Calculated properties

At the r²SCAN + spin-orbit coupling level, Ir₃MnSc₂Si₄ (space group P4̄m2) shows an orbital moments (spins along b, Sc) of 0.012 μB and an orbital moments (spins along b, Mn) of 0.066 μB.
At the DFT-r2SCAN level, the 197Au Mössbauer spectrum of AuC₂Sc₄Si (space group P6̄m2) shows a quadrupole splitting (Au) of 2.84 mm/s, a field gradient Vzz (Au) of 26.8 ×10²¹ V/m² and a field gradient's asymmetry (Au) of 0.00.